{"formula": "α-molybdic anhydride", "sg": "No. 62", "case": "isolated sheet, layer count 1", "lab value": "MoO3 (Pnma): ionisation energy 9.5 eV", "xc": "vdW-DF2", "valence band maximum below the vacuum level [eV]": 8.60}